DFT results

When Be2CdZnTe4 [P3m1] is calculated with HISS+SOC, the elastic Debye temperature θ_D is 248.2 K.
When Li3Lu2ScTe6 [P-31m] is calculated with PBEsol (remark: doubtful), the average high-frequency dielectric constant is 10.72 and the static refractive index n(0) averaged over directions is 3.274.